Q: What does r²SCAN give for RuAsTe in P2_1/c, monoclinic?
A: The incompressibility is 131 GPa.

Q: What does r²SCAN give for ScNb2C2N in I4/mmm, tetragonal?
A: The incompressibility is 270 GPa.

Task: estimate the r²SCAN result for Sc5As2Te4 in P2/m, monoclinic.
Answer: incompressibility 62 GPa

Q: What does r2SCAN+rVV10 give for CsTaB2O6 in Pmn2_1, orthorhombic?
A: The incompressibility is 69 GPa.

Task: estimate the r²SCAN result for ordered Cu2MgHf0.5Ti0.5O4 in C2/c, monoclinic.
Answer: incompressibility 137 GPa

Q: What does r²SCAN give for SiO2 (silica) in I-43m, cubic?
A: The incompressibility is 20 GPa.
Experiment gives SiO2 (amorphous, fused silica) a bulk modulus of 38 GPa.

Q: What does r2SCAN+rVV10 give for Bi2Mo3Te3 in P2_1/m, monoclinic?
A: The incompressibility is 30 GPa.

Q: What does r²SCAN give for NbNi2Zn in P63/mmc?
A: The incompressibility is 193 GPa.

Q: What does r²SCAN give for Ca3La2C10 in Immm, orthorhombic?
A: The incompressibility is 74 GPa.

Task: estimate the PBEsol result for Hf3V in P6_3/mmc, hexagonal.
Answer: incompressibility 116 GPa

Task: estimate the r²SCAN result for Y6Al2C in Fm-3m, cubic.
Answer: incompressibility 61 GPa

Task: estimate the r2SCAN+rVV10 result for KSiB3 in R-3m, rhombohedral.
Answer: incompressibility 104 GPa